Calculated properties

the gas-phase dissociative ionization e⁻ + ReO(OH) → Re(OH)⁺ + O + 2 e⁻ by B2GP-PLYP-D3(BJ)//ωB97X-D3(BJ) (remark: not checked against measurements) => thermodynamic energy threshold E_thr at 0 K 14.67 eV
α-cristobalite SiO2(101) with 4.9 single silanols per nm², etch step (*O)SiF3 + HBr(g) → *OH + SiBrF3(g) (HBr breaking the last Si-O back bond; once the site has reacted with 2 HF), 1.63 nm² cell by HSE06-D3(BJ)//r2SCAN+rVV10 with a ωB97M-V cluster correction (remark: r2SCAN+rVV10 missed its lab check on barriers; a higher saddle may lie on the way; the saddle covers only a later part of the step; the saddle covers only part of the step) => ΔE‡_rev (adsorbed products → TS) 0.93 eV
amorphous InGaZnO4 of low density (5.24 g/cm³), Zn atom (neighbours O at 1.88, 1.88 and 2.07 Å; H at 1.64 Å; nearest metal Zn at 2.78 Å; 1.64 Å from the defect) at an O vacancy holding two H (charge +1; as two H on metals; the missing O was bonded to 2 Ga and 2 Zn; nearest metals Ga at 1.8 Å, Zn at 2.1 Å, Ga at 2.7 Å, Zn at 3.0 Å and Zn at 3.6 Å) by HSE06 on r2SCAN geometries (remark: a learned potential made the glass; the structure isn't a minimum in HSE06; the isotropic part lacks core polarization; this form is never the stable one in HSE06) => isotropic ⁶⁷Zn hyperfine coupling constant -50.7 MHz, ⁶⁷Zn HFC tensor principal value of least magnitude -20.3 MHz, ⁶⁷Zn hyperfine principal value (intermediate in magnitude) -57.3 MHz, ⁶⁷Zn hyperfine coupling Azz (largest-magnitude principal value) -74.5 MHz
free-standing ZrO2 slab (parent phase: antipolar orthorhombic Pbca, orientation: (010), cation layers: 6), indexing cell 10.1 Å × 5.3 Å × 5.1 Å, H2O uptake of 2 per 51 Å² per side by LDA on r2SCAN+rVV10 geometries (remark: the same calculation in r2SCAN+rVV10 missed its lab check) => specific surface energy (mean of both faces, relative to the crystal and free H2O at 0 K) 0.31 J m-2, [E(slab + n H2O) − E(bare slab) − n E(H2O)]/n -2.375 eV
a-GaZnO (Ga:Zn = 1:1), O atom (bonded to 2 Ga and 1 Zn at 1.83 to 1.96 Å), undefected host, quenched structure no. 1 by HSE06 on r2SCAN geometries (remark: such values missed their lab check; a learned potential made the glass) => NQCC C_Q for ¹⁷O 5.49 MHz
ZnS (No. 216), (111) ISF, in-plane biaxial strain of −2% (negative = compressive) by PBEsol on r2SCAN geometries (remark: not checked against measurements) => fault energy per unit area 6.5 mJ/m²
aqueous Ge–Si oxidation reaction between H2O2 and the GeF3–SiH3 molecular cluster model of SiGe, with 3 more explicit water molecules and 1 mol dm⁻³ etchant, oxidation in more than one step, not the most favourable route found by PBE0-D3(BJ)/SMD//B3LYP-D4 (remark: this method missed its lab check; rough, as a constrained structure stands in for a saddle; ωB97M-V's barriers for Ge and SiGe are far above those from measured etch rates) => ΔG‡ at 25 °C (maximum rise in G from the reactants or any prior minimum) 62.7 kJ mol⁻¹
AlSc (No. 221), V_Sc–Cl complex, Cl surrounded by 1 Al and 4 Sc, one Al transferred from the Al to the Sc sublattice, including the cost of creating the vacancy, Cl from HCl decomposition with H2 evolution, removed Sc relative to the pure element by PBEsol on rescaled r2SCAN geometries (remark: not checked against measurements) => heat of solution without zero-point correction 1.89 eV, E_sol incl. r2SCAN ZPE 1.89 eV
a shorted capacitor of polar (Pca21) Hf0.5Zr0.5O2 (001) between W(110) electrodes, 8 cation planes thick, ordered alloy, bcc W strained to fit the film, abrupt single-domain model, polarization counted from cubic fluorite, with 1/2 O removed for each outermost cation at its top interface, polarized away from the top interface by r2SCAN+rVV10 (remark: not checked against measurements) => zero-field Pz of the mid-film structure (cubic fluorite reference) 58.8 μC cm⁻², electric displacement field at the center of the film 59.6 μC cm⁻², perpendicular strain ε⊥ at the centre of the film, measured from bulk with the same in-plane lattice -0.2 %, average out-of-plane polar off-centering of cations relative to anions in the bulk 0.29 Å
HfO2 (Pca21), N on O's site, on the 4a site with 3 Hf + 1 O neighbours at a mean 2.21 Å, in the growth that favours it most, with chemical potentials relative to the elements of -1.03 eV for N and -4.07 eV for O by r2SCAN with HSE06 band edges (remark: not checked against measurements) => formation energy for EF in the middle of the band gap 1.53 eV
2H-WS2 (P63/mmc), Re on W's site, with chemical potentials relative to the elements of 0 eV for Re and 0 eV for W by r2SCAN+rVV10 with HSE06 band edges (remark: not checked against measurements) => ΔEf(q = +1) with the Fermi energy at the VBM 0.81 eV, ΔEf(q = -1) with the Fermi energy at the VBM 3.39 eV
NH2/NH-terminated amorphous Si3N4 (4.3 NH2/nm², 4.3 NH/nm²), reaction N-H* + AlHMe2 → N-AlHMe* + CH4 (AlHMe2 = hydridodimethylaluminium), 1.16 nm² supercell, gas pressure 10 Pa by transition-state theory on r2SCAN+rVV10 (remark: this method missed its lab check on sticking probabilities; a higher saddle may lie on the way; its edge-sharing tetrahedra may be unusually reactive; one patch of a glass that a learned potential made; the slab has a lower form; with estimated vibrations) => log₁₀ of the Arrhenius prefactor for the surface reaction starting from the adsorbed state, in s⁻¹, at 250 °C 13.0, log10[k(250 °C)/s⁻¹] for the adsorbed precursor state reacting 2.7